First-principles data

1. CsCl-type iron monosilicide: PBEsol ΔE_f -0.6 eV/atom; vs observed: FeSi (P213): formation enthalpy = -18.8 kcal/mol, or -0.408 eV/atom (293 K, aluminium solution calorimetry)
2. monoclinic YAcGaN3 [C2/c]: r2SCAN+rVV10 ΔE_f -1.3 eV/atom
3. Ca5Pt3 [I4/mcm]: r2SCAN ΔE_f -0.9 eV/atom
4. rhombohedral Y6Ni23 [R3m]: r2SCAN ΔE_f -0.3 eV/atom
5. orthorhombic Sc2NiGe6 [Cmmm]: r2SCAN ΔE_f -0.4 eV/atom
6. tetragonal Ta13S2 [I4/mmm]: r2SCAN ΔE_f -0.3 eV/atom
7. tetragonal NaCu2AsSe4 [I-42m]: r2SCAN+rVV10 ΔE_f -0.4 eV/atom
8. tetragonal BiGaO3 [I4/m]: r2SCAN ΔE_f -1.7 eV/atom
9. monoclinic Ag5Ga6O12 [P21/m]: r2SCAN ΔE_f -1.4 eV/atom
10. rhombohedral Li2Sn2TeSe2 [R-3m]: r2SCAN+rVV10 ΔE_f -0.8 eV/atom
11. triclinic ordered Al2PI1.625Br1.375 [P1]: r2SCAN ΔE_f -0.9 eV/atom
12. tetragonal Mg8Cd8Zn15SiTe32 [P-4]: HSEsol ΔE_f -0.6 eV/atom